Simulation summary

ωB97M-V//ωB97X-D3(BJ) predicts that gaseous AlMe(nPr) (name: methyl(propyl)aluminium) has a √⟨r²⟩ of the excess-electron orbital at the anion's equilibrium structure of 2.2 angstrom.

scalar-relativistic r2SCAN predicts that an isolated neutral Fe–La atom pair (lowest-energy state found, with respect to the isolated atoms) (remark: not checked against measurements) has an interaction energy at a separation of 0.3 Å of 8943.1 eV, an interaction energy at a separation of 0.35 Å of 6001.8 eV, an interaction energy at a separation of 0.4 Å of 4199.8 eV, an interaction energy at a separation of 0.45 Å of 2970.4 eV, an interaction energy at a separation of 0.5 Å of 2112.5 eV and an interaction energy at a separation of 0.6 Å of 1138.9 eV.

r2SCAN-D4/SMD//B3LYP-D4 gives the aqueous cleavage of the Si-O bond of Si(CH3)(OH)2-OSi(OH)3 (a cluster model of a low-k organosilicate) by acid hydrolysis with H3O⁺ (3 further explicit waters, etchant at 1 mol/L, associative path) (remark: this method missed its lab check; probably too high, as the hydronium must stay beside the bond) a ΔG of the reactant complex vs. separated reactants (25 °C) of 17.3 kJ mol⁻¹, a G(TS1) − G(separated reactants) for Si–O bond formation with H transfer at 25 °C of 85.4 kJ mol⁻¹, a Gibbs free energy change for forming the intermediate adduct from the separated reactants at 25 °C of 87.4 kJ mol⁻¹, a relative Gibbs energy of TS2 (Si-O cleavage and H transfer, 25 °C, separated reactants = 0) of 97.1 kJ mol⁻¹ and a G_rel of the product complex (25 °C, reference: infinitely separated reactants) of 38.9 kJ mol⁻¹.

rev-vdW-DF2//r2SCAN+rVV10 predicts that the reaction H(g) → H(surface) on 4H-SiC(0001), with one H on each top Si atom, after adsorbing 6.1 H per nm² (0.98 nm² cell) (remark: r2SCAN+rVV10 missed its lab check on metals; a rebuilt layer, which a real surface needn't reach; on the hexagonally stacked one of this polytype's two terraces) has an integral reaction energy at this coverage, averaged from zero coverage of -2.21 eV.

HSE06//r2SCAN+rVV10 predicts that the reaction O(surface) + Br2(g) → 2 Br(surface) + 1/2 O2(g) on initially bare wurtzite ZnO(10-10) with 1.5 O/nm² each replaced by 2 Br (1.34 nm² slab cell) (remark: not checked against measurements) has an integral reaction energy at this coverage, averaged from zero coverage of -0.99 eV.

r2SCAN + T-matrix and Boltzmann transport predicts that interstitial P in BN (F-43m) (charge +1, no free-carrier scattering, 1e20 defects/cm³) (remark: this method missed its lab check on dopants that give free carriers; the defect's scattering is probably a little low) has a κL (300 K, massless defect, IFC perturbation only) of 283 W m⁻¹ K⁻¹.

HSE06 hybrid DFT predicts that Mg(i) in zinc-blende InP (q = +2) has a diagonal element of the isotropic on-site force-constant matrix of Mg of 6.4 eV/Å².

LAK on r2SCAN geometries predicts that an In atom (bonded to 5 O; to 4 O without the defect; 3.01 Å from the defect) at interstitial H (charge -1; as a hydroxyl; nearest metals Zn at 2.3 Å, Zn at 2.4 Å, Ga at 3.0 Å, In at 3.0 Å and Zn at 3.0 Å) in amorphous InGaZnO4 of low density (5.53 g/cm³) (remark: such values missed their lab check, which had only other elements; a learned potential made the glass; metals trap two of the electrons, and in HSE06 such forms are almost never as stable as charge +1; includes a lasting rearrangement of the glass) has a QCC C_Q for In-115 of 200 MHz.